Computed values

Formula; Space group; Case; Theory; Vanadium Bader net charge at a total defect charge of +2 [e]; Vanadium Bader net charge at a total defect charge of +1 [e]; Vanadium Bader net charge at a total defect charge of 0 [e]; Vanadium Bader net charge at a total defect charge of -1 [e]
Al7 Ga1 N8; No. 8; vanadium atom occupying a gallium lattice site, alloy with an ordered atomic arrangement; DFT-r2SCAN; 2.04; 1.89; 1.67; 1.36